Ir substituting for Al at the IrAl(110)/Ta-terminated WC-type TaN(0001) coincidence interface, lowest-energy site, 1 antisite per 1.14 nm², 9:16 surface-cell coincidence, twist 5.9°, TaN strain -0.4% and -4.2%
functional: r2SCAN
remark: an idealized interface, with no sites tried inside the TaN
shortest Ir-Ta distance from the antisite atom: 2.53 Å
shortest Ir-Ir distance from the antisite atom: 2.65 Å
shortest Ir-Al distance from the antisite atom: 2.85 Å
Bader charge of the Ir antisite atom: -0.83 e
Voronoi volume of the Ir antisite atom: 15.0 Å³